Simulation summary

Q: What does HISS give for GaNa₄I₅ (C2/m, #12)?
A: The calculated bandgap energy is 4.12 eV.

Q: What does HSE06 give for the (1 0 0) surface of Ta₂TiSi₂ (P4/mbm, #127) (6.6 Å slab)?
A: The work function is 4.21 eV.

Task: estimate the HSE06 result for the neutral V_Al defect (next to 6 Al, 2 Pt, 2 Rh and 4 Ru) in Al₃PtRhRu (Amm2, #38) (24-atom supercell).
Answer: DOS within ~0.4 eV of E_F 0.167 states/eV per atom

Q: What does HSE06 give for the neutral V_Zn defect (5-fold site) in Zn₄YSr₃ (P4/mmm, #123) (32-atom simulation cell, with respect to the elemental phases) (remark: doubtful: it includes the strain energy of another functional's geometry)?
A: The defect formation energy is 1.18 eV.

Q: What does PBEsol give for the (1 1 1) surface of beta-magnesium silicide (7.3 Å slab)?
A: The ionization energy is 3.45 eV.

Task: estimate the r²SCAN result for molybdenum dioxide (Fm-3m, #225).
Answer: calculated bandgap energy 1.33 eV

Q: What does r²SCAN give for ordered V₃As₀.₂₅P₀.₇₅ (Fm-3, #202)?
A: The formation energy per atom is -0.66 eV per atom.

Q: What does HISS give for the (1 0 0) surface of Ga₅HfMg₂ (I4/mmm, #139) (10.0 Å slab)?
A: The calculated bandgap energy is 0.00 eV.

In the lab, Te (A8, P3121) shows a work function of 4.76 eV (photoelectric).
Task: estimate the PBEsol result for the (0 0 1) surface of tellurium (Pm-3m, #221) (16.2 Å slab).
Answer: work function 4.63 eV

Task: estimate the PBEsol result for a neutral Sb vacancy (site 2 of 2) in Sr8Sb5Te (I-4) (28-atom cell, from the pure elements).
Answer: defect formation energy 1.59 eV

Q: What does r²SCAN give for the (11-20) surface of Mn3Fe2Co2 (R3m) (6.0 Å film) (remark: doubtful: it includes the strain energy of another functional's geometry)?
A: The E_surf is 1.30 J/m^2.

Task: estimate the HSE06 result for the Ga_In defect in InTi₂N (R-3m, #166) (1/7 substitution).
Answer: DOS within ~0.4 eV of E_F 0.359 states/eV per atom

Task: estimate the PBEsol result for ordered Ga₃.₅Al₀.₅N₃P (P3m1, #156).
Answer: DOS within ~0.4 eV of E_F 0.069 states/eV per atom

Q: What does HSE06 give for the Ir_Mg defect in wurtzite magnesium selenide (P6₃mc, #186) (with 2.78% iridium)?
A: The a-axis lattice constant is 4.224 angstrom, the unit-cell parameter c is 6.814 angstrom, the mean dopant–neighbour distance over the 4 closest atoms is 2.523 angstrom and the atomic volume change ΔΩ/Ω_0 is -0.198 %.

Q: What does r2SCAN+D3(BJ) give for the Sn_Al defect in B8 aluminum phosphide (1/36 substitution)?
A: The substitutional energy is 1.68 eV.

Task: estimate the PBEsol result for the Ga_Zn defect in ZnIrSrO₅ (C2/c, #15) (1/4 substitution) (remark: doubtful).
Answer: DOS within ~0.4 eV of E_F 0.500 states/eV per atom, spin polarisation near the Fermi level -4.97 %, net magnetic moment of the simulation cell (spin only) 0.882 Bohr magnetons and maximum spin magnetic moment on a single atom 0.825 Bohr magnetons

Q: What does r2SCAN+rVV10 give for V₂CGe (R3m, #160)?
A: The DOS within ~0.4 eV of E_F is 0.627 states/eV per atom.

Q: What does SevenNet-l3i5 (machine-learned potential) give for the (110) surface of Mg2Rh (I4/mmm) (4.5 Å film)?
A: The E_surf is 0.92 J/m^2.

Q: What does r²SCAN give for the neutral Scᵢ defect in Sc₃Se (Pnma, #62) (32-atom supercell)?
A: The DOS within ~0.4 eV of E_F is 0.910 states/eV per atom.

Q: What does PBEsol give for the (11-20) surface of Pd₂TeSe₆ (P-31m, #162) (10.1 Å slab)?
A: The E_surf is 0.33 J/m^2.

Task: estimate the MACE-MPA-0 (machine-learned potential) result for Al₁₆Rh₇Ti₆ (Fm-3m, #225).
Answer: formation energy per atom -0.75 eV per atom

Q: What does r²SCAN give for ordered Hf₀.₈₇₅Ti₀.₁₂₅C (R-3m, #166)?
A: The a-axis lattice constant is 3.259 angstrom and the unit-cell parameter c is 63.70 angstrom.

Task: estimate the r²SCAN result for VBa₂Se₄ (P2₁/m, #11).
Answer: net spin moment 0.14 μB/atom

Q: What does r2SCAN+SOC give for the neutral Se_Te defect in ordered YTe₀.₅Se₀.₅ (P4mm, #99) (32-atom supercell)?
A: The DOS within ~0.4 eV of E_F is 0.490 states/eV per atom.